Calculated properties

amorphous In-Zn oxide (In:Zn = 1:2), Zn atom (bonded to 4 O; 2.94 Å from the defect) at an O vacancy holding two H (charge +2; as one H on metal and a hydroxyl; the missing O was bonded to 2 In and 2 Zn; nearest metals Zn at 1.9 Å, In at 2.4 Å, Zn at 2.7 Å, In at 2.7 Å and Zn at 3.1 Å) by r2SCAN meta-GGA (remark: not checked against measurements; a learned potential made the glass; without the cell's charged background, about 0.2 eV higher per unit of positive charge; with the core hole its sign may differ) => initial-state Zn 1s binding-energy shift (relative to its element's mean in the defect-free film) -0.04 eV, initial-state Zn 1s binding-energy shift (relative to the same atom without the defect) -0.05 eV
non-crystalline In-Zn oxide of metal composition In:Zn = 1:5, Zn atom (neighbours O at 1.94, 1.95 and 1.95 Å; H at 1.65 Å; nearest metal Zn at 2.85 Å; 1.65 Å from the defect) at an O vacancy holding two H (charge 0; as two H on metals; the missing O was bonded to 2 In and 2 Zn; nearest metals Zn at 2.1 Å, Zn at 2.1 Å, In at 2.2 Å, In at 2.8 Å and Zn at 3.2 Å) by r2SCAN meta-GGA (remark: not checked against measurements; a learned potential made the glass; with the core hole its sign may differ) => initial-state Zn 1s binding-energy shift (relative to its element's mean in the defect-free film) 0.21 eV, initial-state Zn 1s binding-energy shift (relative to the same atom without the defect) 0.36 eV
amorphous Ga-Zn oxide (Ga:Zn = 1:1), Zn atom (bonded to 4 O; 3.45 Å from the defect) at an O vacancy holding one H (charge +1; as H on metal; the missing O was bonded to 2 Ga and 1 Zn; nearest metals Ga at 1.8 Å, Ga at 2.7 Å, Zn at 3.0 Å, Zn at 3.5 Å and Ga at 3.6 Å) by r2SCAN meta-GGA (remark: not checked against measurements; a learned potential made the glass; without the cell's charged background, about 0.2 eV higher per unit of positive charge; with the core hole its sign may differ) => initial-state Zn 1s binding-energy shift (relative to its element's mean in the defect-free film) -0.15 eV, initial-state Zn 1s binding-energy shift (relative to the same atom without the defect) -0.01 eV
non-crystalline Ga-Zn oxide of metal composition Ga:Zn = 2:1, Zn atom (bonded to 4 O; 2.21 Å from the defect) at an O vacancy (charge +2; the missing O was bonded to 2 Ga and 2 Zn; nearest metals Ga at 2.1 Å, Zn at 2.2 Å, Ga at 2.4 Å, Ga at 3.5 Å and Zn at 3.5 Å) by r2SCAN meta-GGA (remark: not checked against measurements; a learned potential made the glass; includes a lasting rearrangement of the glass; without the cell's charged background, about 0.2 eV higher per unit of positive charge; with the core hole its sign may differ) => initial-state Zn 1s binding-energy shift (relative to its element's mean in the defect-free film) 0.24 eV, initial-state Zn 1s binding-energy shift (relative to the same atom without the defect) -0.34 eV
non-crystalline Ga-Zn oxide of metal composition Ga:Zn = 1:5, Zn atom (bonded to 4 O; 3.80 Å from the defect) at an O vacancy with one H 2.1 Å away (charge -1; as H on metal; the missing O was bonded to 1 Ga and 2 Zn; the metals nearest to the vacant site are Ga at 1.4 Å, Zn at 1.7 Å, Zn at 1.7 Å, Zn at 2.9 Å and Ga at 3.2 Å) by r2SCAN meta-GGA (remark: not checked against measurements; a learned potential made the glass; metals trap two of the electrons, and in HSE06 such forms are almost never as stable as charge +1; without the cell's charged background, about 0.2 eV higher per unit of positive charge; with the core hole its sign may differ) => initial-state Zn 1s binding-energy shift (relative to its element's mean in the defect-free film) -0.12 eV, initial-state Zn 1s binding-energy shift (relative to the same atom without the defect) -0.09 eV
non-crystalline In-Zn oxide of metal composition In:Zn = 1:3, Zn atom (bonded to 4 O; 3.37 Å from the defect) at two interstitial H from a split H2 (charge 0; as one H on metal and a hydroxyl; the metals nearest to either H are Zn at 1.6 Å, Zn at 1.7 Å, Zn at 2.5 Å, Zn at 2.5 Å and In at 2.7 Å) by r2SCAN meta-GGA (remark: not checked against measurements; a learned potential made the glass; includes a lasting rearrangement of the glass; with the core hole its sign may differ) => initial-state Zn 1s binding-energy shift (relative to its element's mean in the defect-free film) 0.25 eV, initial-state Zn 1s binding-energy shift (relative to the same atom without the defect) -0.12 eV
a-InGaZnO (In:Ga:Zn = 5:1:6), Zn atom (bonded to 4 O; 2.24 Å from the defect) at an O vacancy with one H 2.7 Å away (charge -1; as H on metal; the missing O was bonded to 1 In and 3 Zn; the metals nearest to the vacant site are Zn at 1.6 Å, Zn at 1.8 Å, In at 2.0 Å, Zn at 2.2 Å and Zn at 3.1 Å) by r2SCAN meta-GGA (remark: not checked against measurements; a learned potential made the glass; it may ionize in a larger cell; metals trap two of the electrons, and in HSE06 such forms are almost never as stable as charge +1; without the cell's charged background, about 0.2 eV higher per unit of positive charge; with the core hole its sign may differ) => initial-state Zn 1s binding-energy shift (relative to its element's mean in the defect-free film) 0.39 eV, initial-state Zn 1s binding-energy shift (relative to the same atom without the defect) 0.39 eV
non-crystalline Ga-Zn oxide of metal composition Ga:Zn = 1:2, Zn atom (bonded to 4 O; 3.05 Å from the defect) at an O vacancy (charge 0; the missing O was bonded to 4 Zn; nearest metals Zn at 1.7 Å, Zn at 1.8 Å, Zn at 2.0 Å, Zn at 3.1 Å and Zn at 3.3 Å) by r2SCAN meta-GGA (remark: not checked against measurements; a learned potential made the glass; with the core hole its sign may differ) => initial-state Zn 1s binding-energy shift (relative to its element's mean in the defect-free film) -0.23 eV, initial-state Zn 1s binding-energy shift (relative to the same atom without the defect) -0.36 eV
amorphous In-Ga-Zn oxide (In:Ga:Zn = 1:1:4), Zn atom (bonded to 4 O; 3.89 Å from the defect) at interstitial H (charge -1; as H on metal; nearest metals Zn at 1.7 Å, In at 2.0 Å, Zn at 2.8 Å, In at 3.3 Å and Zn at 3.4 Å) by r2SCAN meta-GGA (remark: not checked against measurements; a learned potential made the glass; usually not the lowest form at this charge; without the cell's charged background, about 0.2 eV higher per unit of positive charge; with the core hole its sign may differ) => initial-state Zn 1s binding-energy shift (relative to its element's mean in the defect-free film) -0.34 eV, initial-state Zn 1s binding-energy shift (relative to the same atom without the defect) -0.12 eV
a-InGaZnO (In:Ga:Zn = 1:3:6), Zn atom (bonded to 4 O; 2.72 Å from the defect) at interstitial H (charge +1; as a hydroxyl; nearest metals Ga at 2.4 Å, Ga at 2.5 Å, Zn at 2.6 Å, Zn at 2.7 Å and Ga at 2.9 Å) by r2SCAN meta-GGA (remark: not checked against measurements; a learned potential made the glass; without the cell's charged background, about 0.2 eV higher per unit of positive charge; with the core hole its sign may differ) => initial-state Zn 1s binding-energy shift (relative to its element's mean in the defect-free film) 0.16 eV, initial-state Zn 1s binding-energy shift (relative to the same atom without the defect) 0.17 eV
amorphous In-Zn oxide (In:Zn = 2:1), Zn atom (neighbours O at 2.00, 2.01, 2.13 and 2.32 Å; H at 1.74 Å; nearest metal In at 3.11 Å; 1.74 Å from the defect) at an O vacancy with one H 3.3 Å away (charge -1; as H on metal; the missing O was bonded to 3 In and 1 Zn; the metals nearest to the vacant site are In at 1.8 Å, In at 1.9 Å, In at 2.0 Å, In at 3.4 Å and In at 3.5 Å) by r2SCAN meta-GGA (remark: not checked against measurements; a learned potential made the glass; metals trap two of the electrons, and in HSE06 such forms are almost never as stable as charge +1; without the cell's charged background, about 0.2 eV higher per unit of positive charge; with the core hole its sign may differ) => initial-state Zn 1s binding-energy shift (relative to its element's mean in the defect-free film) 0.44 eV, initial-state Zn 1s binding-energy shift (relative to the same atom without the defect) 0.49 eV
amorphous In-Zn oxide (In:Zn = 1:1), Zn atom (bonded to 4 O and 1 H; to 4 O without the defect; 2.09 Å from the defect) at an O vacancy with one H 2.3 Å away (charge -1; as H on metal; the missing O was bonded to 1 In and 3 Zn; the metals nearest to the vacant site are In at 1.5 Å, Zn at 1.7 Å, Zn at 1.9 Å, Zn at 2.4 Å and Zn at 3.4 Å) by r2SCAN meta-GGA (remark: not checked against measurements; a learned potential made the glass; it may ionize in a larger cell; metals trap two of the electrons, and in HSE06 such forms are almost never as stable as charge +1; without the cell's charged background, about 0.2 eV higher per unit of positive charge; with the core hole its sign may differ) => initial-state Zn 1s binding-energy shift (relative to its element's mean in the defect-free film) 0.36 eV, initial-state Zn 1s binding-energy shift (relative to the same atom without the defect) 0.27 eV